At the PBEsol level, molybdenum(IV) oxide (Pbcn) shows a ΔH_f of -2.0 eV/atom. Measurements on MoO2 (P21/c) find a formation enthalpy of -140 kcal/mol.
At the PET-OMat-S (machine-learned potential) level, ZrWV2C4 (C2/m) shows a V/N of 10 A^3/atom.